Crystal, Symmetry, Functional, avg. NN distance at the Pd site (12 neighbors) [Å]
intermetallic Fe2Co7Pd3, "Cm, No. 8", DFT (PBEsol), 2.610